Simulation summary

## K2PaUTe4 (space group P2/m, monoclinic)
r2SCAN+rVV10 results
magnetic moment: 0.00 μB/atom

## KBaCo2Br8 (space group P-1, triclinic)
r2SCAN+U+rVV10 results
magnetic moment: 0.00 μB/atom

## GaCrV2O6 (space group R3)
r2SCAN+U results
magnetic moment: 0.10 μB/atom

## La2MgNbO6 (space group R-3, rhombohedral)
r²SCAN results
magnetic moment: 0.00 μB/atom

## Sc2Ge (space group P4/nmm)
r²SCAN results
magnetic moment: 0.03 μB/atom

## MnFeGe (space group Pmmn, orthorhombic)
r²SCAN results
magnetic moment: 0.00 μB/atom

## Ba2NpO3N (space group Immm, orthorhombic)
r²SCAN results
magnetic moment: 0.00 μB/atom

## Fr2TlMo3F12 (space group R-3m, rhombohedral)
r2SCAN+U results
magnetic moment: 0.17 μB/atom

## C12H10Mn2N4O10 (space group P21/c, monoclinic)
r2SCAN+rVV10 results
magnetic moment: 0.00 μB/atom

## Ni2Pd6Pt (space group C2/m)
r²SCAN results
magnetic moment: 0.46 μB/atom

## Zr5Mn4In (space group P4/mmm, tetragonal)
r²SCAN results
magnetic moment: 0.00 μB/atom

## NiPt5As (space group P4/mmm, tetragonal)
r²SCAN results
magnetic moment: 0.00 μB/atom